Computed values

formula, system, method, remark, Bader atomic charge of Cu [e], sum of the Bader charges of the ligands [e], distance the Cu atom is displaced outwards [angstrom], shortest Cu–surface bond length [angstrom], "CN of Cu to the surface (remaining bonds, excluding ligands)"
Cu(111) carrying one adatom, "added Cu atom (originally bonded to 3 Cu) carrying 2 HCOO, 1.37 nm² supercell", r²SCAN+rVV10, a state may be metastable, 0.55, -1.35, 0.02, 2.39, 3